N in place of O in a stack of (001) monoclinic HfO₂ between (001) TaC electrodes, in the m-HfO₂ dielectric, 9.1 Å from the terminating plane of the electrode at interface 1, first shell of 3 Hf, density per area 7.5×10¹³ cm⁻² by LAK (remark: one site in one model) → charge state at the electrode Fermi level -1 e, number of electrons the electrode gains from the defect, from Bader analysis -0.38, charge state of the N atom by Bader charge partitioning -1.73 e
O vacancy in amorphous HfO₂ stack with TiN(001) electrodes and 5.2 extra O per nm², in a-HfO₂, 7.8 Å from the outermost atomic plane of the electrode at interface 1, coordinated by 4 Hf, 8.6×10¹³ cm⁻² by hybrid DFT (HSE06) (remark: one site in one model; the defect moves or rebonds away from this site; includes another atom's leaving its site) → charge state at the electrode Fermi level 2 e, number of electrons the electrode gains from the defect, from Bader analysis 0.64, shortest Hf···Hf distance across the vacancy site 3.40 Å
Al on Hf's site in a stack of monoclinic HfO2(010) between Mo(110) electrodes with 5.6 more O per nm², 8.0 Å from the electrode's outer plane at interface 1, in the monoclinic HfO2, at a site bonded to 7 O, 9.4×10¹³ per cm² by LAK (remark: one site in one model) → charge state at the electrode Fermi level -1 e, number of electrons the electrode gains from the defect, from Bader analysis -0.39, charge state of the Al atom by Bader charge partitioning 2.60 e
O vacancy in an O-enriched stack of amorphous SiO₂ between Ru(0001) electrodes, 1.1 extra O per nm², in a-SiO₂, 10.3 Å from the outermost atomic plane of the electrode at interface 2, coordinated by 2 Si, 10.5×10¹³ cm⁻² by hybrid DFT (HSE06) (remark: one site in one model; run without spin) → charge state at the electrode Fermi level 0.00 e, number of electrons the electrode gains from the defect, from Bader analysis 0.00, shortest Si···Si distance across the vacancy site 2.40 Å
an O vacancy in a stack of amorphous Al2O3 between TaN(001) electrodes with 4.8 more O per nm², 5.9 Å from the electrode's outer plane at interface 1, in the amorphous Al2O3, at a site bonded to 3 Al, 8.0×10¹³ per cm² by hybrid DFT (HSE06) (remark: one site in one model) → charge state at the electrode Fermi level 0.00 e, number of electrons the electrode gains from the defect, from Bader analysis 0.00, shortest Al···Al distance across the vacancy site 2.85 Å
La substituting for Zr in a TiN(001)/monoclinic ZrO₂(010)/TiN(001) stack carrying 5.5 extra O atoms per nm², in the m-ZrO₂ dielectric, 10.8 Å from the terminating plane of the electrode at interface 1, first shell of 7 O, density per area 9.2×10¹³ cm⁻² by hybrid DFT (HSE06) (remark: one site in one model) → charge state at the electrode Fermi level -1 e, number of electrons the electrode gains from the defect, from Bader analysis -0.36, d(La–O), shortest bond of the La atom 2.25 Å, charge state of the La atom by Bader charge partitioning 2.18 e
O vacancy in amorphous SiO₂ stack with TaN(001) electrodes and 4.0 extra O per nm², in a-SiO₂, 8.0 Å from the outermost atomic plane of the electrode at interface 2, coordinated by 2 Si, 8.0×10¹³ cm⁻² by LAK (remark: one site in one model) → charge state at the electrode Fermi level 0.00 e
Mo on Al's site in a stack of amorphous Al2O3 between Mo(110) electrodes with 6.2 more O per nm², 9.5 Å from the electrode's outer plane at interface 2, in the amorphous Al2O3, at a site bonded to 4 O, 8.9×10¹³ per cm² by DFT (r2SCAN) (remark: one site in one model) → charge state at the electrode Fermi level 0.00 e, number of electrons the electrode gains from the defect, from Bader analysis -0.02, charge state of the Mo atom by Bader charge partitioning 1.80 e, d(Mo–O), shortest bond of the Mo atom 1.92 Å
F on O's site in a stack of monoclinic HfO2(010) between W(110) electrodes, 9.7 Å from the electrode's outer plane at interface 1, in the monoclinic HfO2, at a site bonded to 3 Hf, 9.4×10¹³ per cm² by DFT (r2SCAN) (remark: one site in one model) → charge state at the electrode Fermi level 1 e, number of electrons the electrode gains from the defect, from Bader analysis 0.24, charge state of the F atom by Bader charge partitioning -0.81 e, d(F–Hf), shortest bond of the F atom 2.16 Å
orthorhombic Hf₀.₅Zr₀.₅O₂ MIM capacitor with (111)-oriented TiN electrodes, 5.6 added O atoms per nm² and one Zr replaced by Al, defect density 6.3×10¹³ cm⁻², site with O coordination number 7 in orthorhombic-phase Hf₀.₅Zr₀.₅O₂, 5.4 Å from the outer plane of the electrode at interface 1 by DFT (r2SCAN) (remark: one site in one model; the oxide holds a little charge at the Fermi level) → charge state at the electrode Fermi level -1 e
oxygen vacancy defect in an amorphous Al₂O₃ capacitor with top and bottom Pt(111) electrodes, in a-Al₂O₃, 7.5 Å from the outermost atomic plane of the electrode at interface 1, coordinated by 3 Al, 9.9×10¹³ cm⁻² by hybrid DFT (HSE06) (remark: one site in one model; includes another atom's leaving its site; run without spin) → charge state at the electrode Fermi level 2 e, number of electrons the electrode gains from the defect, from Bader analysis 1.12, shortest Al···Al distance across the vacancy site 3.29 Å
an O vacancy in a stack of amorphous SiO2 between TiN(001) electrodes with 1.7 more O per nm², 10.1 Å from the electrode's outer plane at interface 1, in the amorphous SiO2, at a site bonded to 2 Si, 8.6×10¹³ per cm² by LAK (remark: one site in one model) → charge state at the electrode Fermi level 0.00 e, number of electrons the electrode gains from the defect, from Bader analysis 0.01
an O vacancy in a stack of amorphous HfO2 between Ti3AlC(001) electrodes, 6.1 Å from the electrode's outer plane at interface 1, in the amorphous HfO2, at a site bonded to 3 Hf, 7.2×10¹³ per cm² by LAK (remark: one site in one model) → charge state at the electrode Fermi level 0.00 e, number of electrons the electrode gains from the defect, from Bader analysis 0.05
O vacancy in amorphous HfO₂ stack with TaN(001) electrodes and 4.8 extra O per nm², in a-HfO₂, 7.9 Å from the outermost atomic plane of the electrode at interface 1, coordinated by 4 Hf, 8.0×10¹³ cm⁻² by LAK (remark: one site in one model; only metastable here) → charge state at the electrode Fermi level 0.00 e, number of electrons the electrode gains from the defect, from Bader analysis -0.01
hydrogen interstitial in an amorphous SiO₂ capacitor stack with Pt(111) electrodes, 10.4 Å from the outer electrode plane, interface 1, amorphous SiO₂ region, 9.9×10¹³ per cm² by DFT (r2SCAN) (remark: one site in one model) → charge state at the electrode Fermi level 1 e, number of electrons the electrode gains from the defect, from Bader analysis 0.58, charge state of the H atom by Bader charge partitioning 0.66 e, d(H–O), shortest bond of the H atom 0.970 Å
interstitial-type O defect in an electrode/dielectric/electrode stack of TiN(001) and amorphous Al₂O₃ with 5.2 more O per square nanometre, 9.0 Å from the outer electrode plane, interface 2, amorphous Al₂O₃ region, 8.6×10¹³ per cm² by hybrid DFT (HSE06) (remark: one site in one model) → charge state at the electrode Fermi level -2 e, number of electrons the electrode gains from the defect, from Bader analysis -0.64, d(O–Al), shortest bond of the O atom 1.73 Å, charge state of the O atom by Bader charge partitioning -1.70 e